gaseous Ta(OMe)2, name: dimethoxotantalum by binary-encounter-Bethe (BEB) theory on G0W0 levels//ωB97X-D3(BJ) (remark: not checked against measurements; a ground state's spin is unsure) → electron-impact ionization rate constant (Maxwellian EEDF, T$_{e}$ = 2 eV) 1.9e-15 m³/s, electron-impact ionization rate constant (Maxwellian EEDF, T$_{e}$ = 3 eV) 8.7e-15 m³/s, electron-impact ionization rate constant (Maxwellian EEDF, T$_{e}$ = 5 eV) 3.6e-14 m³/s, electron-impact ionization rate constant (Maxwellian EEDF, T$_{e}$ = 10 eV) 1.4e-13 m³/s
gaseous SiH3(nBu), name: butylsilane by binary-encounter-Bethe (BEB) theory on G0W0 levels//ωB97X-D3(BJ) (remark: not checked against measurements) → electron-impact ionization rate constant (Maxwellian EEDF, T$_{e}$ = 2 eV) 2.6e-16 m³/s, electron-impact ionization rate constant (Maxwellian EEDF, T$_{e}$ = 3 eV) 2.6e-15 m³/s, electron-impact ionization rate constant (Maxwellian EEDF, T$_{e}$ = 5 eV) 2e-14 m³/s, electron-impact ionization rate constant (Maxwellian EEDF, T$_{e}$ = 10 eV) 1.1e-13 m³/s
gaseous RuEt(CO)2, name: dicarbonyl(ethyl)ruthenium by binary-encounter-Bethe (BEB) theory on G0W0 levels//ωB97X-D3(BJ) (remark: not checked against measurements) → electron-impact ionization rate constant (Maxwellian EEDF, T$_{e}$ = 2 eV) 8.1e-16 m³/s, electron-impact ionization rate constant (Maxwellian EEDF, T$_{e}$ = 3 eV) 5.2e-15 m³/s, electron-impact ionization rate constant (Maxwellian EEDF, T$_{e}$ = 5 eV) 2.9e-14 m³/s, electron-impact ionization rate constant (Maxwellian EEDF, T$_{e}$ = 10 eV) 1.3e-13 m³/s
gaseous SOBr2, name: thionyl bromide by binary-encounter-Bethe (BEB) theory on G0W0 levels//ωB97X-D3(BJ) (remark: not checked against measurements) → electron-impact ionization rate constant (Maxwellian EEDF, T$_{e}$ = 2 eV) 3.1e-16 m³/s, electron-impact ionization rate constant (Maxwellian EEDF, T$_{e}$ = 3 eV) 2.8e-15 m³/s, electron-impact ionization rate constant (Maxwellian EEDF, T$_{e}$ = 5 eV) 1.8e-14 m³/s, electron-impact ionization rate constant (Maxwellian EEDF, T$_{e}$ = 10 eV) 9.4e-14 m³/s
gaseous Ru(OH)3, name: trihydroxoruthenium by binary-encounter-Bethe (BEB) theory on Hartree-Fock orbitals with an ωB97M-V threshold (remark: not checked against measurements) → electron-impact ionization rate constant (Maxwellian EEDF, T$_{e}$ = 2 eV) 2e-16 m³/s, electron-impact ionization rate constant (Maxwellian EEDF, T$_{e}$ = 3 eV) 1.6e-15 m³/s, electron-impact ionization rate constant (Maxwellian EEDF, T$_{e}$ = 5 eV) 1.1e-14 m³/s
gaseous PdF(hfac), name: fluoro(hexafluoroacetylacetonato)palladium by binary-encounter-Bethe (BEB) theory on Hartree-Fock orbitals with an ωB97M-V threshold (remark: not checked against measurements) → electron-impact ionization rate constant (Maxwellian EEDF, T$_{e}$ = 2 eV) 1.2e-16 m³/s, electron-impact ionization rate constant (Maxwellian EEDF, T$_{e}$ = 3 eV) 1.2e-15 m³/s, electron-impact ionization rate constant (Maxwellian EEDF, T$_{e}$ = 5 eV) 1.1e-14 m³/s, electron-impact ionization rate constant (Maxwellian EEDF, T$_{e}$ = 10 eV) 8e-14 m³/s
gaseous POI, name: iodooxophosphorus by binary-encounter-Bethe (BEB) theory on G0W0 levels//ωB97X-D3(BJ) (remark: not checked against measurements) → electron-impact ionization rate constant (Maxwellian EEDF, T$_{e}$ = 2 eV) 3.6e-16 m³/s, electron-impact ionization rate constant (Maxwellian EEDF, T$_{e}$ = 3 eV) 2.8e-15 m³/s, electron-impact ionization rate constant (Maxwellian EEDF, T$_{e}$ = 5 eV) 1.7e-14 m³/s, electron-impact ionization rate constant (Maxwellian EEDF, T$_{e}$ = 10 eV) 7.9e-14 m³/s
gaseous Cr(OH)2, name: dihydroxochromium by binary-encounter-Bethe (BEB) theory on G0W0 levels//ωB97X-D3(BJ) (remark: not checked against measurements) → electron-impact ionization rate constant (Maxwellian EEDF, T$_{e}$ = 2 eV) 2.4e-16 m³/s, electron-impact ionization rate constant (Maxwellian EEDF, T$_{e}$ = 3 eV) 1.8e-15 m³/s, electron-impact ionization rate constant (Maxwellian EEDF, T$_{e}$ = 5 eV) 1.1e-14 m³/s, electron-impact ionization rate constant (Maxwellian EEDF, T$_{e}$ = 10 eV) 5.6e-14 m³/s
gaseous Mg(OH)(OMe), name: hydroxo(methoxo)magnesium by binary-encounter-Bethe (BEB) theory on G0W0 levels//ωB97X-D3(BJ) (remark: not checked against measurements) → electron-impact ionization rate constant (Maxwellian EEDF, T$_{e}$ = 2 eV) 2.7e-16 m³/s, electron-impact ionization rate constant (Maxwellian EEDF, T$_{e}$ = 3 eV) 2.1e-15 m³/s, electron-impact ionization rate constant (Maxwellian EEDF, T$_{e}$ = 5 eV) 1.4e-14 m³/s, electron-impact ionization rate constant (Maxwellian EEDF, T$_{e}$ = 10 eV) 6.8e-14 m³/s
gaseous GeMe3(dmp), name: (3-dimethylaminopropyl)trimethylgermane by binary-encounter-Bethe (BEB) theory on Hartree-Fock orbitals with an ωB97M-V threshold (remark: not checked against measurements) → electron-impact ionization rate constant (Maxwellian EEDF, T$_{e}$ = 2 eV) 6.7e-16 m³/s, electron-impact ionization rate constant (Maxwellian EEDF, T$_{e}$ = 3 eV) 5.2e-15 m³/s, electron-impact ionization rate constant (Maxwellian EEDF, T$_{e}$ = 5 eV) 3.4e-14 m³/s, electron-impact ionization rate constant (Maxwellian EEDF, T$_{e}$ = 10 eV) 1.9e-13 m³/s
gaseous thd, name: the neutral radical of the 2,2,6,6-tetramethyl-3,5-heptanedionato ligand by binary-encounter-Bethe (BEB) theory on G0W0 levels//ωB97X-D3(BJ) (remark: not checked against measurements) → electron-impact ionization rate constant (Maxwellian EEDF, T$_{e}$ = 2 eV) 4.8e-16 m³/s, electron-impact ionization rate constant (Maxwellian EEDF, T$_{e}$ = 3 eV) 4.6e-15 m³/s, electron-impact ionization rate constant (Maxwellian EEDF, T$_{e}$ = 5 eV) 3.5e-14 m³/s, electron-impact ionization rate constant (Maxwellian EEDF, T$_{e}$ = 10 eV) 2e-13 m³/s
gaseous SiFBrI, name: bromofluoroiodosilyl radical by binary-encounter-Bethe (BEB) theory on G0W0 levels//ωB97X-D3(BJ) (remark: not checked against measurements) → electron-impact ionization rate constant (Maxwellian EEDF, T$_{e}$ = 2 eV) 4.9e-16 m³/s, electron-impact ionization rate constant (Maxwellian EEDF, T$_{e}$ = 3 eV) 3.8e-15 m³/s, electron-impact ionization rate constant (Maxwellian EEDF, T$_{e}$ = 5 eV) 2.3e-14 m³/s, electron-impact ionization rate constant (Maxwellian EEDF, T$_{e}$ = 10 eV) 1.1e-13 m³/s
gaseous TiBr, name: titanium monobromide by binary-encounter-Bethe (BEB) theory on G0W0 levels//ωB97X-D3(BJ) (remark: not checked against measurements) → electron-impact ionization rate constant (Maxwellian EEDF, T$_{e}$ = 2 eV) 1e-15 m³/s, electron-impact ionization rate constant (Maxwellian EEDF, T$_{e}$ = 3 eV) 5.6e-15 m³/s, electron-impact ionization rate constant (Maxwellian EEDF, T$_{e}$ = 5 eV) 2.5e-14 m³/s, electron-impact ionization rate constant (Maxwellian EEDF, T$_{e}$ = 10 eV) 9.5e-14 m³/s
gaseous Mo(CO)4(py), name: tetracarbonyl(pyridine)molybdenum by binary-encounter-Bethe (BEB) theory on G0W0 levels//ωB97X-D3(BJ) (remark: not checked against measurements) → electron-impact ionization rate constant (Maxwellian EEDF, T$_{e}$ = 2 eV) 1.9e-15 m³/s, electron-impact ionization rate constant (Maxwellian EEDF, T$_{e}$ = 3 eV) 1e-14 m³/s, electron-impact ionization rate constant (Maxwellian EEDF, T$_{e}$ = 5 eV) 5.1e-14 m³/s, electron-impact ionization rate constant (Maxwellian EEDF, T$_{e}$ = 10 eV) 2.3e-13 m³/s
gaseous GaF3(PMe3), name: trifluoro(trimethylphosphine)gallium by binary-encounter-Bethe (BEB) theory on G0W0 levels//ωB97X-D3(BJ) (remark: not checked against measurements) → electron-impact ionization rate constant (Maxwellian EEDF, T$_{e}$ = 2 eV) 1.4e-16 m³/s, electron-impact ionization rate constant (Maxwellian EEDF, T$_{e}$ = 3 eV) 1.7e-15 m³/s, electron-impact ionization rate constant (Maxwellian EEDF, T$_{e}$ = 5 eV) 1.5e-14 m³/s, electron-impact ionization rate constant (Maxwellian EEDF, T$_{e}$ = 10 eV) 9.9e-14 m³/s
gaseous Hf(OMe)4(thf), name: tetramethoxo(tetrahydrofuran)hafnium by binary-encounter-Bethe (BEB) theory on G0W0 levels//ωB97X-D3(BJ) (remark: not checked against measurements) → electron-impact ionization rate constant (Maxwellian EEDF, T$_{e}$ = 2 eV) 8.6e-16 m³/s, electron-impact ionization rate constant (Maxwellian EEDF, T$_{e}$ = 3 eV) 7e-15 m³/s, electron-impact ionization rate constant (Maxwellian EEDF, T$_{e}$ = 5 eV) 4.7e-14 m³/s, electron-impact ionization rate constant (Maxwellian EEDF, T$_{e}$ = 10 eV) 2.5e-13 m³/s